Q: What does r²SCAN on HSE06 geometries give for Sc on Hf's site next to Ti on Hf's site in monoclinic HfO2 in P21/c (charge 0, spin 1/2, about C1 symmetry) (remark: a lower, rearranged state exists)?
A: The total hafnium spin population is -0.04 electrons, the total oxygen spin population is 1.05 electrons, the total scandium spin population is -0.01 electrons and the total titanium spin population is 0.00 electrons.